r2SCAN+rVV10 predicts that zirconium silicon selenide (001) on top of hafnium disulfide (0001) has a shortest interatomic distance across the interface of 3.38 Å and a dipole potential step across the interface of -0.32 eV.
r2SCAN+rVV10 gives P63/mmc ZrNi3(10-11) on F-43m BAs(110) a shortest interatomic distance across the interface of 1.89 Å and a dipole potential step across the interface of -0.29 eV.
r2SCAN+rVV10 predicts that Fm-3m PaN(100) on Fdd2 Ag2O3(010) has a shortest interatomic distance across the interface of 1.97 Å and a dipole potential step across the interface of -3.67 eV.
r2SCAN+rVV10 predicts that HfSiS(001) on top of beryllium selenide (110) has a shortest interatomic distance across the interface of 2.15 Å and a dipole potential step across the interface of -0.22 eV.